First-principles data

hexagonal strontium oxychloride (Sr4OCl6) in No. 186 by r²SCAN+rVV10 => nearest neighbours (Sr–O) 2.34 Å, nearest neighbours (Sr–Cl) 2.96 Å
Gd2B3C2 in Cmmm by r2SCAN => nearest neighbours (B–C) 1.43 Å, nearest neighbours (Gd–C) 2.56 Å
cubic ytterbium (Yb) in No. 225 by r2SCAN => nearest neighbours (Yb–Yb) 3.68 Å
stannite Ag2CdSnSe4 by r²SCAN+rVV10 => nearest neighbours (Sn–Se) 2.56 Å, nearest neighbours (Ag–Se) 2.62 Å, nearest neighbours (Cd–Se) 2.66 Å
Ba2AgCuTe2F2 in P-4m2 by r2SCAN => nearest neighbours (Ba–F) 2.67 Å, nearest neighbours (Ag–Te) 2.80 Å, nearest neighbours (Cu–Te) 2.80 Å
tetragonal Sr3Sn2O7 in No. 139 by r2SCAN => nearest neighbours (Sn–O) 2.03 Å, nearest neighbours (Sr–O) 2.41 Å
orthorhombic FeZrF6 in No. 71 by r²SCAN+U => nearest neighbours (Zr–F) 2.01 Å, nearest neighbours (Fe–F) 2.05 Å
CsYZnSe3 in Cmcm by r²SCAN+rVV10 => nearest neighbours (Zn–Se) 2.43 Å, nearest neighbours (Y–Se) 2.86 Å, nearest neighbours (Cs–Se) 3.60 Å
monoclinic TlZn(SO4)Cl in No. 14 by r2SCAN => nearest neighbours (S–O) 1.45 Å, nearest neighbours (Zn–O) 1.94 Å, nearest neighbours (Zn–Cl) 2.19 Å, nearest neighbours (Tl–O) 2.86 Å
cubic CuAlCr4Se8 in No. 216 by r2SCAN => nearest neighbours (Al–Se) 2.41 Å, nearest neighbours (Cu–Se) 2.41 Å, nearest neighbours (Cr–Se) 2.50 Å
orthorhombic SrTaO3 in No. 62 by r2SCAN => nearest neighbours (Ta–O) 2.02 Å, nearest neighbours (Sr–O) 2.69 Å
orthorhombic MgZnSe2 in No. 33 by r²SCAN+rVV10 => nearest neighbours (Zn–Se) 2.45 Å, nearest neighbours (Mg–Se) 2.56 Å